Simulation summary

Q: What does r²SCAN shifted to the HSE06 gap give for Pb2HfTiO6 (space group I4mm, #107)?
A: The refractive index in the long-wavelength limit is 2.38, the electronic part of the relative permittivity (εel) is 5.67, the real part of the complex refractive index at 589 nm is 2.47, the long-wavelength birefringence is 0.008, the birefringence value (Δn) at λ = 589 nm is 0.011 and the V-number is 21.

Q: What does r2SCAN meta-GGA give for Y7AuS5 (space group Cmcm, #63)?
A: The minimum Y–S interatomic distance is 2.71 Å and the minimum Y–Au interatomic distance is 2.96 Å.

Q: What does r2SCAN meta-GGA give for Hf2Pd2Al (space group P4/mbm)?
A: The optical dielectric constant (real part, 633 nm) is 0.65 and the ε″(633 nm) is 20.

Task: estimate the HSE06 hybrid DFT result for CeIn2PuSe4 (space group P2/m, #10).
Answer: computed band gap 1.5 eV